| formula | system | theory | remark | result |
|---|---|---|---|---|
| clean cobalt (0001) surface | reaction C4H10O3P* → C4H10O2P* + O* at a full inhibitor layer of butylphosphonic acid (bound by BuPO3H2 → PC4H10O3* + ½ H2; 5.4 per nm²), in-plane cell area 1.47 nm² | rev-vdW-DF2//r²SCAN+rVV10 | r2SCAN+rVV10 missed its lab check on layers' densities and losses | energy barrier to reaction 1.45 eV |
| a-SiO2 (4.1 OH/nm²) | reaction C6H15Si* + H2 → C6H16Si + H* at a full inhibitor layer of butyl(dimethylamino)dimethylsilane (bound by SiMe2(nBu)(NMe2) + H* → SiC6H15* + C2H7N; 2.1 per nm²), in-plane cell area 1.45 nm² | HSE06-D3(BJ)//r²SCAN+rVV10 | r2SCAN+rVV10 missed its lab check on layers' densities and losses; one patch of a glass that a learned potential made; the slab has a lower form | barrier height measured from the adsorbed state 2.53 eV; transition-state energy relative to the separated reactants 2.49 eV; reaction energy before product desorption, relative to the separated reactants 1.06 eV; ΔE_r for non-interacting reactants going to non-interacting products 1.72 eV; E_des of the gaseous product 0.66 eV |
| a-HfO2 (6.7 OH/nm²) | reaction C8H11O2Si* + H2O → C8H12O3Si + H* at a full inhibitor layer of trimethoxy(phenyl)silane (bound by SiPh(OMe)3 + H* → SiC8H11O2* + CH4O; 2.5 per nm²), in-plane cell area 1.19 nm² | rev-vdW-DF2//r²SCAN+rVV10 | r2SCAN+rVV10 missed its lab check on layers' densities and losses; a higher saddle may lie on the way; one patch of a glass that a learned potential made | barrier height measured from the adsorbed state 1.41 eV; transition-state energy relative to the separated reactants 0.82 eV |
| clean TiN(100) | reaction 2 PC6H6O3* → PC6H6O2* + PC6H5O3* + HO* at a full inhibitor layer of phenylphosphonic acid (bound by PhPO3H2 → PC6H6O3* + ½ H2; 4.5 per nm²), in-plane cell area 1.78 nm² | optB88-vdW//r²SCAN+rVV10 | r2SCAN+rVV10 missed its lab check on layers' densities and losses; a higher saddle may lie on the way; other bonds change too | energy barrier to reaction 1.64 eV |
| bare Ge(100) in the p(2×2) buckled-dimer reconstruction | reaction PH2(tBu) → PH(tBu)* + H* (PH2(tBu) = (tert-butyl)phosphine), in-plane cell area 1.28 nm² | HSE06-D3(BJ)//r²SCAN+rVV10 | r2SCAN+rVV10 missed its lab check on barriers; a lower path may exist | barrier height measured from the adsorbed state 1.01 eV; transition-state energy relative to the separated reactants -0.69 eV |
| amorphous WO3 with 4.1 OH per nm² (a model of tungsten's native oxide) | reaction C4H10O3P* + H2O → BuPO3H2 + OH* at a full inhibitor layer of butylphosphonic acid (bound by BuPO3H2 + OH* → PC4H10O3* + H2O; 1.4 per nm²), 1.46 nm² cell | HSE06-D3(BJ)//r²SCAN+rVV10 | r2SCAN+rVV10 missed its lab check on layers' densities and losses; an approximate top, which may be no true saddle; an unconfirmed saddle; one patch of a glass that a learned potential made | barrier height measured from the adsorbed state 1.85 eV; transition-state energy relative to the separated reactants 1.26 eV |
| Si-H/NH-terminated β-Si3N4(0001) (6.0 and 6.0 nm⁻², respectively) | reaction Ru(dmbd)(CO)3 → Ru(dmbd)(CO)2* + CO (Ru(dmbd)(CO)3 = tricarbonyl(2,3-dimethylbutadiene)ruthenium), in-plane cell area 1.50 nm² | HSE06-D3(BJ)//r²SCAN+rVV10 | r2SCAN+rVV10 missed its lab check on barriers | barrier height measured from the adsorbed state 2.18 eV; transition-state energy relative to the separated reactants 1.45 eV |
| clean copper (100) surface | reaction MoCl5 → MoCl4* + Cl* at a full inhibitor layer of butanethiol (bound by BuSH → C4H9S* + ½ H2; 5.9 per nm²), in-plane cell area 1.01 nm² | r²SCAN+rVV10 | not checked against measurements; an unconfirmed saddle; the adsorbed precursor is ionized, so this holds only at about one per cell | barrier height measured from the adsorbed state 1.97 eV |